1. 4H-silicon carbide, As at the Si position neighboring a C monovacancy, hk configuration, Si(h) and C(k) sites, total magnetic moment 1 μ_B for q = 0 and 0 μ_B for q = -1: HSE06 (remark: such values missed their lab check) emission width at 0 K (hole capture at charge -1) 0.34 eV
2. isolated neutral Cr–As atom pair, lowest electronic state found, relative to the separated-atom limit: scalar-relativistic Hartree-Fock (remark: not checked against measurements) interaction energy (0.25 Å apart) 8435.7 eV, interaction energy (0.3 Å apart) 5491.8 eV, interaction energy (0.35 Å apart) 3790.1 eV, interaction energy (0.4 Å apart) 2614.1 eV, interaction energy (0.45 Å apart) 1810.5 eV, interaction energy (0.5 Å apart) 1290.8 eV
3. cyclo[CH2CH2CH2CH2CH2] adsorbed on Al-terminated θ-CuAl2(001): rev-vdW-DF2 (remark: this method missed its lab check on binding energies) harmonic free energy of adsorption at 10 Pa (200 °C) 0.71 eV, harmonic free energy of adsorption at 10 Pa (300 °C) 0.94 eV, harmonic free energy of adsorption at 10 Pa (400 °C) 1.16 eV
4. single Ru adatom on Ti-substituted Ta(110) (Ti in 1/4 of the top layer): transition-state theory on PBEsol (remark: not checked against measurements; the added element's arrangement is assumed) rate per path of hopping in the easiest direction (25 °C) 0.53 s⁻¹, rate per path of hopping in the easiest direction (100 °C) 170 s⁻¹, rate per path of hopping in the easiest direction (250 °C) 130000 s⁻¹, rate per path of hopping in the easiest direction (400 °C) 5e+06 s⁻¹
5. ~5 Å melt-quenched TiN barrier between hcp Ru(0001) contacts, ensemble mean of 3 small samples, stack listed upward from the bottom, close-packed rows parallel: r2SCAN + Landauer transport (remark: this method missed its lab check on sharp joins of pure metals; a learned potential made the glass; the film has reacted with the leads) specific resistance 2.42 fΩ m²
6. bare W(110) surface, reaction Hf(OtBu)4 → C16H35HfO4* + H* (by C-H scission; Hf(OtBu)4 = tetrakis(tert-butoxo)hafnium) at a full inhibitor layer of acetic acid (bound by AcOH → C2H3O2* + ½ H2; 7.4 per nm²), 1.48 nm² periodic slab, gas held at 10 Pa: transition-state theory on rev-vdW-DF2//r2SCAN+rVV10 (remark: not checked against measurements; from a constrained structure, not a true saddle; the final products' energy is unknown; the inhibitors move aside, over an unknown barrier; with estimated vibrations) log10 of the net rate per site in s⁻¹, ignoring competing reactions (150 °C) -64.7, log10 of the net rate per site in s⁻¹, ignoring competing reactions (250 °C) -53.8, log10 of the net rate per site in s⁻¹, ignoring competing reactions (350 °C) -46.3
7. amorphous 1:2:1 indium-gallium-zinc oxide, In atom (neighbours O at 2.06, 2.14, 2.15, 2.18, 2.27 and 2.43 Å; nearest metal Zn at 3.11 Å; 4.31 Å from the defect) at an O vacancy (charge +1; the missing O was bonded to 3 Ga; nearest metals Ga at 1.7 Å, Ga at 2.7 Å, Ga at 3.2 Å, Zn at 3.3 Å and Zn at 3.4 Å): LAK on r2SCAN geometries (remark: a learned potential made the glass; this form is never the stable one in HSE06) net s spin on the atom (in its PAW sphere) 0.002 electrons, net p spin on the atom (in its PAW sphere) 0.000 electrons, net d spin on the atom (in its PAW sphere) 0.000 electrons
8. Mo((CH3)3CN)2(N(CH3)2)2 adsorbed on Mo(110) precovered with 9.1 NH per nm², 1.75 nm² surface supercell: rev-vdW-DF2 (remark: it may split as it lands) net Bader charge on the adsorbate -0.09 e, work function change on adsorption -0.06 eV, highest harmonic wavenumber of the adsorbate 3050 cm-1
9. gas-phase dissociative ionization e⁻ + Sn(OH)(dmap) → Sn(dmap) + OH⁺ + 2 e⁻, dmap: 1-dimethylamino-2-propoxo: PBE0-D3(BJ)//ωB97X-D3(BJ) (remark: not checked against measurements) thermochemical threshold energy at 0 K 16.94 eV
10. antiparallel bilayer of CdI2-type PbCl2 on InSe in AbbA CbA stacking, stacking listed bottom to top, anions in uppercase, layers strained to a common in-plane lattice constant: rev-vdW-DF2 (remark: not checked against measurements) valence band maximum relative to the vacuum above -5.973 eV, conduction band minimum relative to the vacuum above -4.768 eV
11. the Cu vacancy on fcc Cu(111), ideal cut: r2SCAN + transition-state theory with r2SCAN vibrations (remark: this method missed its lab check on pure metals' adatoms) log10 of the defect's own diffusion coefficient in cm²/s at 300 °C -8.6, log10 of the surface mass-transport diffusivity δD in cm³/s at 100 °C -31.2, log10 of the surface mass-transport diffusivity δD in cm³/s at 300 °C -23.6, log10 of the surface mass-transport diffusivity δD in cm³/s at 400 °C -21.5
12. amorphous In-Ga-Zn oxide (In:Ga:Zn = 5:1:6), O atom (bonded to 1 In and 3 Zn; 3.33 Å from the defect) at an O vacancy (charge 0; the missing O was bonded to 2 In, 1 Ga and 1 Zn; nearest metals Ga at 1.6 Å, In at 1.8 Å, Zn at 2.3 Å, In at 2.7 Å and In at 3.5 Å): r²SCAN (remark: such values missed their lab check; a learned potential made the glass) quadrupole coupling C_Q of ¹⁷O 2.37 MHz, field-gradient asymmetry η 0.86
13. alpha-cristobalite SiO2 (101) surface, single silanol coverage 4.9 /nm², reaction O-AlMe(OiPr)* + O → O-Al(OiPr)(CH2)* + OH (hydrogen abstraction by a radical; following O-H* + AlMe2(OiPr) → O-AlMe(OiPr)* + CH4; the grafted Al is bonded to one O and one OH of the surface), surface cell area 1.63 nm²: r2SCAN+rVV10 (remark: not checked against measurements; a lower path may exist) activation barrier (from the adsorbed state) 0.05 eV, transition-state energy (relative to the separated reactants) -0.08 eV, reverse barrier (from the adsorbed products) 0.41 eV, overall barrier (largest rise from any state to a later one, desorption included) 0.23 eV
14. indium arsenide in F-43m, No. 216, (111) intrinsic stacking fault, 2% biaxial compressive strain in the plane, periodic repeat of 50 Å: HSE06 on r2SCAN geometries (remark: not checked against measurements; a shift away from the gap comes only from the repetition) theoretical band gap narrowing -0.002 eV, valence band edge relative to the perfect crystal's 0.008 eV, conduction band edge relative to the perfect crystal's 0.010 eV
15. O interstitial in 4:1:1 (In:Ga:Zn) amorphous In-Ga-Zn oxide, site hosting a peroxo group at defect charge 0, each O bound to two In (2.10, 2.37 Å for one and 2.23, 2.28 Å for the other), Fermi level at the bottom of the conduction band, with respect to 1/2 O2: HSE06 (relaxed in HSE06) (remark: a learned potential made the glass; not checked against measurements, and a related check on crystals missed; one site in one model; a lower form of another sort isn't counted) formation energy (charge -1) 0.13 eV
16. silicon dangling bond backed by two Si and one O near the interface of SiO2 on Si0.75Ge0.25(001) biaxially strained to Si, 0.7 Å into the Si0.75Ge0.25 from interface 2, total charge +1, reaction: Si-H → bare Si + H in a nearby bond: HSE06 (remark: one path at one site in one model; this method missed its lab check) energy of the transition state relative to the neutral passivated site alone and a hole at the valence edge of Si0.75Ge0.25 2.57 eV, energy of the final state relative to the neutral passivated site alone and a hole at the valence edge of Si0.75Ge0.25 1.83 eV